| Crystal | Symmetry | System | Theory | Remark | Result |
|---|---|---|---|---|---|
| cubic SrSiCl₆ | Fm-3m | in the BaSiCl₆ lattice | DFT (PBEsol) | doubtful | directionally averaged hole effective mass (harmonic mean) 2.518 m_e |
| triclinic C₁₇H₁₀FN₃O₂ | P-1 | - | PET-OMat-S+D3(BJ) (machine-learned potential) | doubtful: the cell isn't fully relaxed | lowest ω_opt(Γ) (< 0 if imaginary) 34.58 cm^-1 |
| Rb2ZnPo2 | Ibam | - | optB88-vdW | - | atomic volume 41.3 Å^3/atom |
| Zr2V2Si3 | C2/m | - | DFT (PBEsol) | - | DOS near E_F (about ±0.2 eV) 0.594 states/eV per atom |
| orthorhombic Sr₂CaMgCl₈ | Cmmm | +1% (100) biaxial strain | HSE06 hybrid DFT | - | calculated band gap 6.17 eV |
| monoclinic La₂Mo₂C₃ | C2/m | - | DFT (PBEsol) | - | enthalpy of formation -0.23 eV per atom |
| trigonal BaVAsO₆ | P-31m | - | DFT (PBEsol) | - | total-energy difference E − E(ordered P312) -20.46 meV/atom; directionally averaged hole effective mass (harmonic mean) 1.308 m_e |
| tetragonal ScRhInAl₄ | P4/mmm | - | HSE06 hybrid DFT | - | calculated band gap 0.00 eV |